initially bare monoclinic HfO2(-111), after adding 10.7 HF per nm², one impact of a neutral 50 eV Ar atom, perpendicular impact, aimed 1.26 Å laterally from a H atom 0.3 Å beneath the top and 1.79 Å from a F atom 0.2 Å beneath the top, 0 K slab, at the instant of greatest force on the projectile by r2SCAN meta-GGA (remark: not checked against measurements; one trajectory, not a mean) → potential energy referenced to the undisturbed surface and a distant projectile 15.61 eV
bare W(100), one impact of a neutral 25 eV He atom, incident along the normal, on a line that passes 1.21 Å from W at the top and 1.58 Å from W at the top, slab at 0 K, at the moment of the greatest force on the projectile by PBEsol on r2SCAN geometries (remark: not checked against measurements; one trajectory, not a mean) → potential energy referenced to the undisturbed surface and a distant projectile 20.34 eV
monolayer MoS2, one impact of a neutral 25 eV Ne atom, incident along the normal, aimed at a point 0.1 Å from the highest Mo atom, on a line that passes 1.77 Å from S at the top and 1.80 Å from S at the top, slab at 0 K, at the moment of the greatest force on the projectile by HSE06 on r2SCAN geometries (remark: not checked against measurements; one trajectory, not a mean) → potential energy referenced to the undisturbed surface and a distant projectile 18.86 eV
β-Si3N4(0001) with 6.0 NH2 and 6.0 NH per nm², after adding 2.7 HCl per nm², one impact of a neutral 25 eV Ar atom, incident along the normal, aimed at a point 0.1 Å from the highest Si atom, on a line that passes 1.66 Å from H 4.3 Å above the top and 1.73 Å from N 3.3 Å above the top, slab at 0 K, at the moment of the greatest force on the projectile by r2SCAN+rVV10 on r2SCAN geometries (remark: not checked against measurements; one trajectory, not a mean) → potential energy referenced to the undisturbed surface and a distant projectile 8.01 eV
Cl-covered Si0.5Ge0.5(100)(2×1) (two Cl per dimer, one on each atom), one impact of a neutral 50 eV Ar atom, θ = 0°, impact point 0.1 Å from the uppermost Si atom, impact parameter 0.64 Å to an Cl at +1.9 Å and 0.10 Å to an Si at 0 Å relative to the top, T_s = 0 K, at the instant of maximum projectile force by r2SCAN+rVV10 on r2SCAN geometries (remark: not checked against measurements; one trajectory, not a mean) → potential energy referenced to the undisturbed surface and a distant projectile 20.50 eV
surface obtained by adding 13.5 F atoms per nm² to pristine Si(100) with tilted dimers in p(2×2) order, one impact of a neutral 5 eV Cl atom, θ = 0°, aim point 0.1 Å from the topmost Si atom, impact parameters 1.30 Å to F at 0.8 Å above the top and 1.50 Å to F at 0.6 Å above the top, T = 0 K, at peak force on the projectile by PBEsol on r2SCAN geometries (remark: not checked against measurements; one trajectory, not a mean) → potential energy referenced to the undisturbed surface and a distant projectile 1.03 eV
uncovered TiN(100) substrate, one impact of a neutral 50 eV Ar atom, 0° incidence, targeted 0.1 Å from the highest atom, which is N, passing 0.10 Å from N level with the top and 0.10 Å from Ti 2.2 Å under the top, 0 K slab, when the force on the projectile peaks by r2SCAN+rVV10 on r2SCAN geometries (remark: not checked against measurements; one trajectory, not a mean) → potential energy referenced to the undisturbed surface and a distant projectile 20.03 eV
pristine copper (100) surface, one impact of a neutral 50 eV Ar atom, normal incidence, impact line 0.95 Å from one top Cu atom and 1.75 Å from another top Cu atom, slab at 0 K, at peak force on the projectile by PBEsol on r2SCAN geometries (remark: not checked against measurements; one trajectory, not a mean) → potential energy referenced to the undisturbed surface and a distant projectile 18.97 eV
rearranged form of amorphous SiO2 with F, one impact of a neutral 35 eV Ar atom, incident along the normal, aimed at a point 0.1 Å from the highest atom, which is F, on a line that passes 0.10 Å from F 0.8 Å above the top and 1.02 Å from Si 0.4 Å below the top, slab at 0 K, at the moment of the greatest force on the projectile by r2SCAN meta-GGA (remark: not checked against measurements; one trajectory, not a mean; a learned potential made the glass) → potential energy referenced to the undisturbed surface and a distant projectile 14.14 eV
non-crystalline Al2O3 with F, in reconstructed form, one impact of a neutral 50 eV Ar atom, θ = 0°, impact point 0.1 Å from the uppermost Al atom, impact parameter 0.84 Å to an F at +1.3 Å and 0.10 Å to an Al at 0 Å relative to the top, T_s = 0 K, at the instant of maximum projectile force by r2SCAN+rVV10 on r2SCAN geometries (remark: not checked against measurements; one trajectory, not a mean; a learned potential made the glass) → potential energy referenced to the undisturbed surface and a distant projectile 11.46 eV
freestanding 1L h-BN, one impact of a neutral 25 eV Kr atom, incident along the normal, aimed at a point 0.1 Å from the highest B atom, on a line that passes 0.10 Å from B at the top and 1.38 Å from N at the top, slab at 0 K, at the moment of the greatest force on the projectile by PBEsol on r2SCAN geometries (remark: not checked against measurements; one trajectory, not a mean) → potential energy referenced to the undisturbed surface and a distant projectile 9.11 eV
bare MgO(100), one impact of a neutral 50 eV Ar atom, incident along the normal, aimed at a point 0.1 Å from the highest atom, which is O, on a line that passes 0.09 Å from O at the top and 0.10 Å from Mg 2.1 Å below the top, slab at 0 K, at the moment of the greatest force on the projectile by RPBE on r2SCAN geometries (remark: not checked against measurements; one trajectory, not a mean) → potential energy referenced to the undisturbed surface and a distant projectile 18.19 eV